1. Cs2NbOBr5 (I4mm), start: HSE06: G0W0 from HSE06 minimum direct energy gap E_g from HSE06-based G₀W₀ 4.10 eV, smallest vertical gap relative to the band gap E_g, both from HSE06-based G₀W₀ 0.07 eV